Simulation summary

Crystal; Case; Method; Remark; Isotropic component of the aluminum-27 hyperfine interaction [MHz]; ²⁷Al anisotropic hyperfine constant b (A∥ = a + 2b) [MHz]
w-aluminum nitride; defect pair of an Y-on-Al substitution and the N self-interstitial, charge +1, spin 1, about C1 symmetry, nucleus: Al with 4 N at 1.84 to 1.88 Å, 2.75 Å from the atom with the most spin; DFT-HSE06; the isotropic part lacks core polarization; 28.9; 5.24
sapphire (aluminum oxide); Pd-on-Al substitution, charge -2, spin 1/2, about C1 symmetry, nucleus: Al with 6 O at 1.82 to 2.07 Å, 2.8 Å from the atom with the most spin; r2SCAN on HSE06 geometries; the isotropic part lacks core polarization; -3.93; 0.76